Simulation summary

- the aqueous cleavage of the Si-N bond of SiF3-N(SiH3)2 (a cluster model of silicon nitride) by acetic acid, 3 further explicit waters, etchant at 1 mol/L, associative path: B3LYP-D4/C-PCM (remark: this method missed its lab check; another of the molecules may react from a side branch more easily; ωB97M-V's Si-N barriers are far below those from measured etch rates) Gibbs free energy increase at 25 °C between the two points that define the ωB97M-V barrier 45.1 kJ mol⁻¹
- aqueous cleavage of the Hf-O bond in Hf(OH)3-OY(OH)2(H2O) (cluster model of doped or mixed HfO2) by H2O2 with its O-O bond intact, 3 further explicit waters, etchant at 1 mol/L, a path on which the metal first binds the new group: B3LYP-D4/C-PCM (remark: this method missed its lab check; the metal has fewer neighbors than in many solids, so may react far more easily than its film; the metal may hold too few waters; ωB97M-V's barriers on metals are below measured ones; forms with a further bridge, which can be much lower, were left out) Gibbs free energy increase at 25 °C between the two points that define the ωB97M-V barrier 63.8 kJ mol⁻¹
- Si–O cleavage reaction Si(OSiH3)(CH3)2–OSiH3 + OH⁻ + N(CH3)4⁺ in water (cluster model of low-κ OSG), 3 further explicit waters, etchant at 1 mol/L, its parts already together, associative path: B3LYP-D4/C-PCM (remark: this method missed its lab check) Gibbs free energy increase at 25 °C between the two points that define the ωB97M-V barrier 69.5 kJ mol⁻¹
- the aqueous cleavage of the Si-O bond of SiF3-OSi(OH)3 (a cluster model of SiO2) by OH⁻, 4 further explicit waters, etchant at 1 mol/L, associative path: B3LYP-D4/C-PCM (remark: this method missed its lab check) Gibbs free energy increase at 25 °C between the two points that define the ωB97M-V barrier 66.2 kJ mol⁻¹
- acid hydrolysis of the Hf–N bond by aqueous H3O⁺ in the HfF3-NH2 cluster model of an oxidized hafnium nitride surface, 3 further explicit waters, etchant at 1 mol/L, hydrolysis: B3LYP-D4/C-PCM (remark: this method missed its lab check; the metal has fewer neighbors than in many solids, so may react far more easily than its film; the metal may hold too few waters; ωB97M-V's barriers on metals are below measured ones) Gibbs free energy increase at 25 °C between the two points that define the ωB97M-V barrier 57.0 kJ mol⁻¹
- aqueous Si–N cleavage in a silicon nitride cluster model (ring SiF2NH(SiH2NH)3, site SiF2-NH, etching species OH⁻), 3 further explicit waters, etchant at 1 mol/L, associative path: B3LYP-D4/C-PCM (remark: this method missed its lab check; ωB97M-V's Si-N barriers are far below those from measured etch rates) Gibbs free energy increase at 25 °C between the two points that define the ωB97M-V barrier 54.1 kJ mol⁻¹
- aqueous Si-O bond scission in Si(NH2)(OH)2-OSiH3, a silicon oxynitride cluster, by HF in the presence of H3PO4, 3 further explicit waters, etchant at 1 mol/L, its parts already together, associative path: B3LYP-D4/C-PCM (remark: this method missed its lab check; probably overstates the barrier, as another protonated group would leave first) Gibbs free energy increase at 25 °C between the two points that define the ωB97M-V barrier 51.2 kJ mol⁻¹
- the aqueous cleavage of the Ge-Si bond of GeH2(SiH3)-SiH3 (a cluster model of SiGe) by HF2⁻, 4 further explicit waters, etchant at 1 mol/L, direct path with no adduct: B3LYP-D4/C-PCM (remark: this method missed its lab check; ωB97M-V's barriers for Ge and SiGe are far above those from measured etch rates) Gibbs free energy increase at 25 °C between the two points that define the ωB97M-V barrier 165.7 kJ mol⁻¹
- aqueous-phase Ge–Ge cleavage reaction of Ge(OH)F2-GeH3 (a cluster model for Ge) with F⁻, 3 further explicit waters, etchant at 1 mol/L, associative path: B3LYP-D4/C-PCM (remark: this method missed its lab check; B3LYP-D4 and ωB97M-V disagree, so the saddle may be misplaced; ωB97M-V's barriers for Ge and SiGe are far above those from measured etch rates) Gibbs free energy increase at 25 °C between the two points that define the ωB97M-V barrier 175.7 kJ mol⁻¹
- Si–Br bond cleavage by F⁻ in Si(SiH3)3–Br (a cluster model of halogen-etched silicon) in aqueous solution, 4 further explicit waters, etchant at 1 mol/L, associative path: B3LYP-D4/C-PCM (remark: this method missed its lab check; rough, as its top isn't a saddle) Gibbs free energy increase at 25 °C between the two points that define the ωB97M-V barrier 36.4 kJ mol⁻¹
- the aqueous cleavage of the Si-N bond of Si(NH2)F2-N(SiH3)2 (a cluster model of silicon nitride) by OH⁻ with N(CH3)4⁺, 3 further explicit waters, etchant at 1 mol/L, its parts already together, associative path: B3LYP-D4/C-PCM (remark: this method missed its lab check; ωB97M-V's Si-N barriers are far below those from measured etch rates) Gibbs free energy increase at 25 °C between the two points that define the ωB97M-V barrier 69.4 kJ mol⁻¹
- Si(NH2)2(OH)-NHSiH3 + HF reaction in water (Si–N bond breaking, silicon nitride cluster model), 1 further explicit water, etchant at 1 mol/L, associative path: B3LYP-D4/C-PCM (remark: this method missed its lab check; probably overstates the barrier, as another protonated group would leave first; ωB97M-V's Si-N barriers are far below those from measured etch rates) Gibbs free energy increase at 25 °C between the two points that define the ωB97M-V barrier 73.0 kJ mol⁻¹
- breaking of the germanium–germanium bond in GeH(GeH3)(OH)-GeH3 (a molecular model of germanium) by the OH⁻ anion with the N(CH3)4⁺ cation in water, 3 further explicit waters, etchant at 1 mol/L, its parts already together, associative path: B3LYP-D4/C-PCM (remark: this method missed its lab check; ωB97M-V's barriers for Ge and SiGe are far above those from measured etch rates) Gibbs free energy increase at 25 °C between the two points that define the ωB97M-V barrier 74.3 kJ mol⁻¹
- H2O2-mediated cleavage of the Sn–N bond in aqueous solution (O–O bond preserved, oxidised tin nitride surface modelled as a SnF3-NHSn(OH)3 cluster), 3 further explicit waters, etchant at 1 mol/L, a path on which the metal first binds the new group: B3LYP-D4/C-PCM (remark: this method missed its lab check; the metal has fewer neighbors than in many solids, so may react far more easily than its film; the metal may hold too few waters; ωB97M-V's barriers on metals are below measured ones; forms with a further bridge, which can be much lower, were left out) Gibbs free energy increase at 25 °C between the two points that define the ωB97M-V barrier 82.4 kJ mol⁻¹
- H2F3⁻-mediated cleavage of the Si–O bond of Si(OH)2-O in cyclic Si(OH)2O(SiH2O), a molecular model of strained SiO2, in water, 3 further explicit waters, etchant at 1 mol/L, associative path: B3LYP-D4/C-PCM (remark: this method missed its lab check) Gibbs free energy increase at 25 °C between the two points that define the ωB97M-V barrier 21.6 kJ mol⁻¹
- HF2⁻-induced Si–Si cleavage of SiF3-SiH(SiH3)2 in water (cluster model for Si), 3 further explicit waters, etchant at 1 mol/L, associative path: B3LYP-D4/C-PCM (remark: this method missed its lab check) Gibbs free energy increase at 25 °C between the two points that define the ωB97M-V barrier 67.6 kJ mol⁻¹